First-principles data

## ScCrC2 (space group Pnma)
r2SCAN results
remark: with most of the surface rearranged
mean surface energy of the equilibrium shape: 1.556 J/m²
flatness of the equilibrium shape: 1.01
elongation of the equilibrium shape: 1.01
formation energy of a 5 nm particle: -0.154 eV per atom

## chalcopyrite magnesium silicon arsenide (space group I-42d)
the study of doping limits (r2SCAN, against HSE06's band edges) results
n-type doping limit below the conduction-band bottom: 0.07 eV
p-type doping limit above the valence-band top: 0.04 eV
higher doping limit: 0.07 eV

## RhIrO$_4$ (space group Cmmm)
r2SCAN results
computed band gap: 0.0 eV

## L11 NiCu (space group R-3m), (0001) facet
r2SCAN results
adsorption energy of F by r2SCAN: -0.78 eV

## KIn$_4$ (space group I4/mmm)
r2SCAN+rVV10 results
bulk modulus: 35 GPa

## RbNbSBr$_4$ (space group C2)
r2SCAN results
electronic permittivity by r2SCAN: 3.86

## Cu$_3$SiSe$_4$ (space group I-42m)
r2SCAN+rVV10 results
elongation of the equilibrium shape: 1.02
flatness of the equilibrium shape: 1
share of the equilibrium shape on its main form of face: 35 %
mean surface energy of the equilibrium shape: 0.63 J/m²
formation energy of a 5 nm particle: -0.249 eV per atom
sphericity of the equilibrium shape: 0.96

## LaSm$_3$O$_6$ (space group Cm)
r2SCAN results
density: 7.37 g/cm³
energy above competing phases: 23 meV/atom